Computed values

TaSiTe in P4/nmm, neutral Si antisite on the Te site, vs. pure elements, 24 atoms/cell
functional: LDA
remark: doubtful: it includes the strain energy of another functional's geometry
formation energy: 1.31 eV

TiCu2Al in P2/m, neutral Ti antisite on the Al site, vs. pure elements, 36 atoms/cell
functional: SOGGA
remark: doubtful: it includes the strain energy of another functional's geometry
formation energy: 0.24 eV

Ba4As in I4/m, neutral As vacancy, 25-atom cell, Ba-rich
functional: PET-OMat-S (machine-learned potential)
formation energy: 0.48 eV

Sr2Pt4Zn3Ga in P-4m2, neutral Pt antisite on the Zn site (5-fold site), vs. pure elements, 30 atoms/cell
functional: r2SCAN
formation energy: 0.57 eV

TiV5Sb2 in P-4m2, neutral Ti antisite on the vanadium site (site 1 of 2), vs. pure elements, 32 atoms/cell
functional: LDA
remark: doubtful: it includes the strain energy of another functional's geometry
formation energy: -0.32 eV

Ta7WC4 in Pm, neutral C self-interstitial, vs. pure elements, 24 atoms/cell
functional: r2SCAN
formation energy: -0.11 eV

Mg2Cd4S3Se3 in P3m1, neutral Se self-interstitial, vs. pure elements, 36 atoms/cell
functional: r2SCAN
formation energy: 1.63 eV

Ac2ZnMnO6 in C2/m, neutral O vacancy (site 1 of 2), 30-atom cell, from the pure elements
functional: r2SCAN+rVV10
remark: doubtful: it includes the strain energy of another functional's geometry
formation energy: 4.70 eV

B2 ScPd, neutral Sc-site vacancy, 32-atom cell, Sc-rich growth conditions
functional: r2SCAN
formation energy: 2.27 eV

MgZn3Si2O8 in C2, neutral Mg antisite on the Zn site (site 1 of 2), vs. pure elements, 28 atoms/cell
functional: PET-OMat-S+D3(BJ) (machine-learned potential)
formation energy: -2.79 eV

SnSi7Ge8 in P-42m, neutral Si-site vacancy (site 1 of 4), vs. pure elements, 32 atoms/cell
functional: HSE06
remark: doubtful: it includes the strain energy of another functional's geometry
formation energy: 2.94 eV

Sr5AgO6 in C2/m, neutral O-site vacancy (site 1 of 2), vs. pure elements, 36 atoms/cell
functional: HSE06
remark: doubtful: it includes the strain energy of another functional's geometry
formation energy: 0.91 eV

La2Ir4CuGa3 in P-4m2, neutral Ga-site vacancy (4-fold site), vs. pure elements, 30 atoms/cell
functional: r2SCAN+SOC
remark: doubtful: it includes the strain energy of another functional's geometry
formation energy: 2.83 eV

Nb2Ti3C5 in C2/m, neutral H in an interstitial position, vs. pure elements, 30 atoms/cell
functional: SCAN+rVV10
remark: doubtful: it includes the strain energy of another functional's geometry
formation energy: 1.25 eV

In3GaAl3N7 in Cm, neutral N self-interstitial, vs. pure elements, 42 atoms/cell
functional: PET-OMat-S (machine-learned potential)
formation energy: 3.43 eV

Mg2Zn3S4Te in Cm, neutral Mg-site vacancy (3-fold site), vs. pure elements, 30 atoms/cell
functional: r2SCAN+D3(BJ)-ATM
formation energy: 4.71 eV

Ru7CoAl8 in Cmmm, neutral Al-site vacancy (next to 8 Ru), vs. pure elements, 32 atoms/cell
functional: r2SCAN+rVV10
formation energy: 4.80 eV

LaOH in R-3m, neutral H vacancy, 24-atom cell, from the pure elements
functional: PBEsol
formation energy: 1.31 eV

In3Ga3P2As4 in P1, neutral In antisite on the As site (site 1 of 4), vs. pure elements, 24 atoms/cell
functional: PBEsol
remark: doubtful
formation energy: 1.68 eV

TiPtCuAl in F-43m, neutral H in an interstitial position, vs. pure elements, 32 atoms/cell
functional: PET-OMat-S (machine-learned potential)
formation energy: 0.66 eV

In2GaAs2Sb in Pmm2, neutral As-site vacancy (site 1 of 4), vs. pure elements, 24 atoms/cell
functional: r2SCAN
formation energy: 2.72 eV

MgIn2Po4 in I-4, neutral Po antisite on the Mg site, vs. pure elements, 35 atoms/cell
functional: PBEsol
remark: doubtful
formation energy: 2.55 eV

TiIr4Zn2Ga in P4/mmm, neutral Ga-site vacancy, vs. pure elements, 32 atoms/cell
functional: SG4
remark: doubtful: it includes the strain energy of another functional's geometry
formation energy: 3.96 eV

MgZr3Pt2PdIn2 in Cm, neutral In antisite on the Zr site (13-fold site), vs. pure elements, 27 atoms/cell
functional: HSE06
remark: doubtful: it includes the strain energy of another functional's geometry
formation energy: 1.32 eV

LuPdAs in P31m, neutral H in an interstitial position, vs. pure elements, 27 atoms/cell
functional: PET-MAD-S 1.6 (machine-learned potential)
formation energy: 0.62 eV

MgCd2Zn3Te6 in Pmm2, neutral Zn vacancy (site 3 of 3), 24-atom cell, from the pure elements
functional: PET-OMat-S (machine-learned potential)
formation energy: 2.37 eV

Ru6Al5P in Immm, neutral Al-site vacancy (site 1 of 3), vs. pure elements, 24 atoms/cell
functional: r2SCAN+D3(BJ)-ATM
formation energy: 3.76 eV

Ti3InN2 in P63/mmc, neutral In-site vacancy, vs. pure elements, 48 atoms/cell
functional: r2SCAN
formation energy: 2.03 eV

Tl2ZnSiTe4 in I-42m, neutral Tl-site vacancy, vs. pure elements, 32 atoms/cell
functional: HSE06
remark: doubtful: it includes the strain energy of another functional's geometry
formation energy: 1.35 eV

YPd3Al2 in P63/mmc, neutral C in an interstitial position, vs. pure elements, 36 atoms/cell
functional: HSE06
remark: doubtful: it includes the strain energy of another functional's geometry
formation energy: 1.92 eV

Ti3TaWC5 in R3m, neutral C vacancy (site 2 of 5), 40-atom cell, from the pure elements
functional: r2SCAN+SOC
formation energy: 0.98 eV

LaScPd2 in P4/mmm, neutral Pd-on-Sc antisite, 32-atom cell, from the pure elements
functional: optPBE-vdW
remark: doubtful: it includes the strain energy of another functional's geometry
formation energy: 0.80 eV